Computed values

According to r²SCAN+SOC, tetragonal barium palladium phosphide (BaPd2P2) (P4/mmm) (remark: The undoped crystal's own electrons and holes change the coefficient by 10 μV/K or more up to 10²¹ per cm³ at 300 K, up to 10²¹ at 600 K and up to 10²¹ at 900 K, and the second set's often at heavier doping and lower temperature too. Those values, of which some even have their sign reversed, hang on the overlap, and on giving electrons and holes the same relaxation time. r2SCAN can close a real gap) has an intrinsic carrier concentration at 300 K of 4.9e+21 cm^-3, an intrinsic carrier concentration at 600 K of 4.9e+21 cm^-3 and an intrinsic carrier concentration at 900 K of 4.9e+21 cm^-3.

According to r²SCAN+SOC, gallium(III) antimonide (remark: The undoped crystal's own electrons and holes change the coefficient by 10 μV/K or more up to 10¹⁸ per cm³ at 600 K and up to 10¹⁹ at 900 K, and the second set's often at heavier doping and lower temperature too. Those values, of which some even have their sign reversed, hang on the gap, and on giving electrons and holes the same relaxation time. r2SCAN usually makes a gap too narrow. HSE06 gives these bands a gap of 0.66 eV) has an intrinsic carrier concentration at 300 K of 2.4e+15 cm^-3, an intrinsic carrier concentration at 600 K of 2.7e+17 cm^-3 and an intrinsic carrier concentration at 900 K of 2.4e+18 cm^-3.

At the r²SCAN+SOC level, tetragonal copper zinc tin sulphide (P-42c) (remark: The undoped crystal's own electrons and holes change the coefficient by 10 μV/K or more up to 10¹⁸ per cm³ at 600 K and up to 10¹⁹ at 900 K, and the second set's often at heavier doping and lower temperature too. Those values, of which some even have their sign reversed, hang on the gap, and on giving electrons and holes the same relaxation time. r2SCAN usually makes a gap too narrow. HSE06 gives these bands a gap of 1.28 eV) shows an intrinsic carrier concentration at 300 K of 9.8e+14 cm^-3, an intrinsic carrier concentration at 600 K of 3.1e+17 cm^-3 and an intrinsic carrier concentration at 900 K of 3.1e+18 cm^-3.

At the r²SCAN+SOC level, tetragonal BiOSe (I4/mmm) (remark: The undoped crystal's own electrons and holes change the coefficient by 10 μV/K or more up to 10¹⁹ per cm³ at 600 K and up to 10²⁰ at 900 K, and the second set's often at heavier doping and lower temperature too. Those values, of which some even have their sign reversed, hang on the gap, and on giving electrons and holes the same relaxation time. r2SCAN usually makes a gap too narrow. HSE06 gives these bands a gap of 0.86 eV) shows an intrinsic carrier concentration at 300 K of 3.1e+15 cm^-3, an intrinsic carrier concentration at 600 K of 1.2e+18 cm^-3 and an intrinsic carrier concentration at 900 K of 1.2e+19 cm^-3.